Calculations on TiP2 in Pnma with r²SCAN yield a shear modulus of 96 GPa and an E of 234 GPa. Calculations on CoNbO4 in C2/m with r2SCAN+rVV10 yield a shear modulus of 80 GPa and an E of 212 GPa. Calculations on trigonal AlGeSe3 in P-31m with r2SCAN+rVV10 yield a shear modulus of 19 GPa and an E of 49 GPa. With r²SCAN, we obtain for monoclinic bismuth orthoborate in P21/c a shear modulus of 33 GPa and an E of 85 GPa. With r²SCAN, we obtain for hexagonal CeNiZn in P-62m a shear modulus of 31 GPa and an E of 83 GPa. Calculations on hexagonal Ga3LaNi2 in P6/mmm with r²SCAN yield a shear modulus of 59 GPa and an E of 151 GPa. Calculations on cubic NiSc in Pm-3m with r²SCAN yield a shear modulus of 50 GPa and an E of 130 GPa. With r2SCAN+rVV10, we obtain for tetragonal Cu2O4Sr in I41/a a shear modulus of 47 GPa and an E of 127 GPa.